DFT results

Task: estimate the r2SCAN meta-GGA result for MgSc6S8 [Fm-3m].
Answer: reflectance (450 nm) 12 %, reflectance (550 nm) 2 %, reflectance (633 nm) 32 % and reflectance (650 nm) 39 %

Task: estimate the r2SCAN meta-GGA result for ZrNbAs [Pnma].
Answer: reflectance (450 nm) 49 %, reflectance (550 nm) 54 %, reflectance (633 nm) 54 % and reflectance (650 nm) 54 %

Q: What does r2SCAN meta-GGA give for Pd5SnP [P4/mmm]?
A: The reflectance (450 nm) is 54 %, the reflectance (550 nm) is 60 %, the reflectance (633 nm) is 60 % and the reflectance (650 nm) is 59 %.

Task: estimate the r2SCAN meta-GGA result for TiRh4Zn3 [P4/mmm].
Answer: reflectance (450 nm) 57 %, reflectance (550 nm) 54 %, reflectance (633 nm) 53 % and reflectance (650 nm) 53 %

Task: estimate the r2SCAN meta-GGA result for ScZnIn [P63mc].
Answer: reflectance (450 nm) 43 %, reflectance (550 nm) 48 %, reflectance (633 nm) 54 % and reflectance (650 nm) 55 %

Q: What does r2SCAN meta-GGA give for NiRhZn3 [Cmcm]?
A: The reflectance (450 nm) is 50 %, the reflectance (550 nm) is 57 %, the reflectance (633 nm) is 57 % and the reflectance (650 nm) is 58 %.

Q: What does r2SCAN meta-GGA give for Tb2RuGe2 [C2/m]?
A: The reflectance (450 nm) is 45 %, the reflectance (550 nm) is 43 %, the reflectance (633 nm) is 46 % and the reflectance (650 nm) is 45 %.

Task: estimate the r2SCAN meta-GGA result for Ni2B [C2/m].
Answer: reflectance (450 nm) 49 %, reflectance (550 nm) 55 %, reflectance (633 nm) 59 % and reflectance (650 nm) 60 %

Q: What does r2SCAN meta-GGA give for Sr2Zn4GaSi3 [P-4m2]?
A: The reflectance (450 nm) is 53 %, the reflectance (550 nm) is 46 %, the reflectance (633 nm) is 45 % and the reflectance (650 nm) is 45 %.

Q: What does r2SCAN meta-GGA give for CaSc2Ru [P4/mmm]?
A: The reflectance (450 nm) is 40 %, the reflectance (550 nm) is 44 %, the reflectance (633 nm) is 48 % and the reflectance (650 nm) is 50 %.

Q: What does r2SCAN meta-GGA give for YGe2 [Cmmm]?
A: The reflectance (450 nm) is 52 %, the reflectance (550 nm) is 56 %, the reflectance (633 nm) is 61 % and the reflectance (650 nm) is 62 %.

Task: estimate the r2SCAN meta-GGA result for ScTi3Sb2 [I4mm].
Answer: reflectance (450 nm) 40 %, reflectance (550 nm) 43 %, reflectance (633 nm) 48 % and reflectance (650 nm) 49 %